compound  symmetry  system  method  remark  result
Cu7AuAg4Sn4  P-43m  -  r²SCAN+rVV10  doubtful: it includes the strain energy of another functional's geometry  mixing enthalpy with respect to Fm$\bar{3}$m Cu$_2$AgSn and Fm$\bar{3}$m Au$_2$AgSn 13.16 meV atom⁻¹
Ge3 Si5 W4  Amm2, orthorhombic  arsenic incorporated on the germanium sublattice (site 2 of 3), on 1 of 6 sublattice sites  optB88-vdW  -  electronic DOS in a window of about ±0.4 eV centered on the Fermi energy 0.197 states/eV per atom
Al2 In3 N6 Sc1  P31m, trigonal  mercury incorporated on the indium sublattice, on 1 of 9 sublattice sites  r²SCAN+rVV10  -  total magnetic moment per cell 1 Bohr magnetons; maximum local spin moment 0.204 Bohr magnetons
In1 Mn1 Ni2  Fm$\bar{3}$m, cubic  (110) facet, t$_{film}$ = 6.4 Å  DFT (PBE)  -  average nearest-neighbour interatomic distance 2.540 Å; height difference between the highest and lowest nuclei in the film 4.841 Å; minimum atomic pair distance r$_{min}$ 2.474 Å
PdNiSi2  P21  (100) surface, 9.0 Å film  MACE-MPA-0 (machine-learned potential)  -  E$_{surf}$ 1.0 J m-2
Cr3 Fe2  C2/m, monoclinic  (100) facet, t$_{film}$ = 5.7 Å  DFT-LDA  -  electronic DOS in a window of about ±0.2 eV centered on the Fermi energy 1.454 states/eV per atom; spin polarisation near the Fermi level 6.12 %; maximum local spin moment 1.122 Bohr magnetons
Al1 B2 Ga1 N4  Cm, monoclinic  (010) facet, t$_{film}$ = 7.1 Å  HSE06@PBE  -  calculated E$_g$ (direct) 3.352 eV
Ta2AsPO10  C2  -  DFT (PBEsol)  -  electron band mass 0.89 m0
Bi1 S1 Se2 Y1  R3m, rhombohedral  -  PBE+D3(BJ)  -  calculated E$_g$ (direct) 1.178 eV
Ag4 Cs1 I6 Rb1  Amm2, orthorhombic  -  DFT (PBEsol)  -  electron band mass 0.26 m0
As3 Ga2 In1  Cmc2$_1$, orthorhombic  (110) facet, t$_{film}$ = 4.0 Å  PET-OMAD-S (machine-learned potential)  -  E$_{surf}$ 0.5 J m-2
RhPtCu6  P-6m2  neutral Cu vacancy (site 2 of 2), 24-atom cell  DFT (PBEsol)  -  electronic DOS in a window of about ±0.4 eV centered on the Fermi energy 0.634 states/eV per atom